Simulation summary

Task: estimate the PBEsol ΔSCF on r2SCAN geometries result for a Ti atom (bonded to 5 N at 2.03 to 2.16 Å and 1 O at 2.19 Å; bonded to the added O; 2.1 Å into the electrode from the electrode's outer plane) at O on N's site (4.3 Å into the electrode from the electrode's outer plane) in a stack of TiN(001)–amorphous ZrO2–TiN(001) junction with O added at an areal density of 5.2 nm⁻² (remark: atoms' shifts narrowly missed their lab check; one small model of the interface).
Answer: core-level Ti 2p binding-energy shift (relative to the same atom without the defect) 0.10 eV, initial-state part of the Ti 2p shift (relative to the same atom without the defect) 0.20 eV and final-state (screening) part of the Ti 2p shift (relative to the same atom without the defect) -0.10 eV

Task: estimate the harmonic transition-state theory on RPBE//rev-vdW-DF2 result for the reaction Cu(hfac)2* → Cu(hfac)* + hfac* on Al-terminated θ-CuAl2(001) precovered with 10.9 H per nm² (1.83 nm² cell, hfac: hexafluoroacetylacetonate) (remark: the saddle has no imaginary mode on a rigid slab; the surface itself rearranges; the layer rearranges into a higher form than its reference, and a lower one may exist; may be too fast, as any rise to the separated fragments isn't counted).
Answer: log10 of the reaction probability per collision from the gas (300 °C, if the layer doesn't block it) -0.4

Task: estimate the r2SCAN with HSE06 band edges result for substitutional beryllium on the zirconium site in tetragonal zirconia.
Answer: zero phonon line (electron capture at charge +3) 4.38 eV, relaxation energy (electron capture at charge +3) 1.44 eV, mean phonon energy (electron capture at charge +3) 64 meV, lower bound on the Huang Rhys factor (electron capture at charge +3) 22.5, classical barrier to nonradiative capture (electron capture at charge +3) 1.50 eV and emission width at 300 K (electron capture at charge +3) 0.78 eV

Task: estimate the r2SCAN+rVV10 result for the band of the skeletal bend at CH bonded to two C and Hf (mixed with the skeletal bend at C bonded to three C and Hf; Hf-C stretch of C bonded to three C and Hf; the 3rd highest in wavenumber of 3 such; 2 modes per cell) at the reacting site after the step O-H* + Hf(MeCp)2Me(OMe) → O-Hf(MeCp)2Me* + MeOH on α-cristobalite SiO2(101) with 4.9 single silanols per nm² (1.6 nm² cell) (remark: such values missed their lab check in r2SCAN+rVV10; the product may have lower forms).
Answer: harmonic wavenumber of the band's lowest mode 358 cm-1 and harmonic wavenumber of the band's highest mode 366 cm-1

Task: estimate the r²SCAN result for a Ga atom (bonded to 5 O; 3.74 Å from the defect) at an O vacancy (charge +2; the missing O was bonded to 2 In and 2 Ga; nearest metals In at 2.1 Å, Ga at 2.2 Å, In at 2.2 Å, Ga at 2.5 Å and Ga at 3.7 Å) in amorphous indium-gallium oxide (2:1 In:Ga) (remark: not checked against measurements; a learned potential made the glass; without the cell's charged background, about 0.2 eV higher per unit of positive charge; with the core hole its sign may differ).
Answer: initial-state Ga 1s binding-energy shift (relative to its element's mean in the defect-free film) 0.58 eV and initial-state Ga 1s binding-energy shift (relative to the same atom without the defect) 0.10 eV

Q: What does r2SCAN+rVV10 give for a free-standing HfO2 slab (parent phase: cubic Fm-3m, orientation: (100), cation layers: 6) (after adsorption of 2 H2O per 25 Å² on each of the two surfaces) (remark: not checked against measurements; the film left that phase as it relaxed, and what it became depends on the search; sensitive to the arrangement of H; the k-mesh can miss a band edge)?
A: The ionisation energy (face with the higher vacuum level) is 6.61 eV and the ionisation energy (face with the lower vacuum level) is 5.38 eV.

Q: What does r2SCAN-D4//ωB97X-D3(BJ) give for the gas-phase conversion of ZnH(C2H5) to ZnH2 via protonolysis by H2 with release of C2H6 (remark: the same calculation in ωB97M-V missed its lab check on activation energies)?
A: The activation enthalpy at 298 K (from separated reactants, singlet path) is 144.8 kJ/mol.

Task: estimate the PBEsol ΔSCF on r2SCAN+rVV10 geometries result for an N atom (in C2H6N; bonded to 2 C, and to Ir of the surface) of the adsorbed product of the step Ti(NMe2)3* → Ti(NMe2)2* + NMe2* (earlier: Ti(NMe2)4 dissociates at its bond to NMe2) on bare (111)-oriented iridium surface (coverage 0.98 × 10¹⁴ cm⁻²) (remark: its lab check passed, but had no case like this; the product may have lower forms).
Answer: core-level N 1s binding energy (from the Fermi level, calibrated to one measured line) 397.64 eV

Task: estimate the r2SCAN on HSE06 geometries result for the iron-fluorine pair (Fe_Ga–F_N) in wurtzite gallium nitride (charge +2, spin 5/2, about Cs symmetry, nucleus: N with 1 Fe at 1.92 Å and 3 Ga at 1.95 to 1.97 Å, 1.92 Å from the atom with the most spin) (remark: in a test radical the isotropic part was over 25% off the all-electron value).
Answer: isotropic ¹⁴N hyperfine coupling a 5.98 MHz and axial ¹⁴N hyperfine coupling b (A∥ = a + 2b) 0.93 MHz

Q: What does r²SCAN give for the (111) facet of GaAs (gallium arsenide) (F-43m) (slab thickness 19.6 Å, surface cell 1×1, ions relaxed, plane spacing d = 2.46 Å at the cut, as-cut terminations Ga and As, Ga side, As atom at depth 0.76 Å (outermost atom at 0)) (remark: may depend on the slab's thickness)?
A: The outward displacement from the bulk site is 0.06 Å, the lateral displacement from the bulk site is 0.00 Å, the Bader charge is -0.72 e, the shortest As-Ga distance is 2.436 Å and the atomic magnetic moment is 0.06 μB.

Q: What does r2SCAN-D4/SMD//B3LYP-D4 with no outer waters give for the aqueous conversion of [Co(C2H8N2)3]²⁺ (octahedral, quartet, ligand bound by 6 amine N) to [Co(C2H8N2)3]²⁺ (octahedral, doublet, ligand bound by 6 amine N) (ligand, in any protonation state: ethylenediamine) (remark: not checked against measurements)?
A: The standard Gibbs energy change at 25 °C is 13.6 kJ/mol.

Q: What does r2SCAN+rVV10 give for a gain peak (mostly the Ge-H stretch of GeH bonded to three Ge) in the infrared difference spectrum (after less before, reacting groups only, field normal to the surface, 20 cm-1 line width) of the step SiH2Cl2(g) → SiHCl2* + H* (at the two atoms of one dimer (bare Ge and bare Ge)) on bare germanium (001) surface with a 2×1 reconstruction (slab model with a cell area of 2.6 nm²) (remark: not checked against measurements; the product may have lower forms)?
A: The infrared intensity gained (per cell, as that of one line of the same height) is 18 km/mol.